We ran r2SCAN with HSE06 band edges on a molybdenum-on-aluminum substitution (Mo_Al) in ordered Ga₀.₈₇₅Al₀.₁₂₅As (F4̄3m, No. 216) (atomically ordered alloy, growth limit most favourable to defect formation, molybdenum and aluminum chemical potentials of -0.36 and -0.99 eV, respectively, measured from the elements) (remark: not checked against measurements) and found that its defect formation energy at the valence band maximum (q = +3) is 2.53 eV, its defect formation energy at the valence band maximum (q = +1) is 1.55 eV, its defect formation energy at the valence band maximum (q = 0) is 2.57 eV, its defect formation energy at the valence band maximum (q = -1) is 3.66 eV and its formation energy ΔEf with the Fermi level at the center of the bandgap is 2.29 eV. When tungsten in an interstitial position (Wᵢ) in C-type lanthanum oxide (under the most favourable growth conditions for the dopant, Δμ_W = 0 eV relative to the elemental phase) is calculated with r2SCAN with HSE06 band edges (remark: a lower state may be missing; not checked against measurements), the defect formation energy at the valence band maximum (q = +3) is -4.74 eV, the defect formation energy at the valence band maximum (q = +2) is -1.51 eV, the defect formation energy at the valence band maximum (q = +1) is 1.81 eV, the defect formation energy at the valence band maximum (q = 0) is 5.61 eV and the formation energy ΔEf with the Fermi level at the center of the bandgap is 2.65 eV. When interstitial Al in Ge4SeS3 (P-1) (an ordered alloy, in the growth that favours it most, with chemical potentials relative to the elements of -2.25 eV for Al) is calculated with r2SCAN+rVV10 with HSE06 band edges + a hydrogenic model with r2SCAN's band mass (remark: a lower state may be missing; not checked against measurements), the defect formation energy at the valence band maximum (q = 0) is 3.60 eV. We ran r2SCAN with HSE06 band edges on Pd on Ge's site in alpha-quartz GeO2 (P3121) (in the growth that favours it most, with chemical potentials relative to the elements of -0.08 eV for Pd and -3.08 eV for Ge) (remark: not converged with the cell's size; an unsure finite-size correction; not checked against measurements) and found that its defect formation energy at the valence band maximum (q = +4) is 0.27 eV and its defect formation energy at the valence band maximum (q = +3) is 0.30 eV.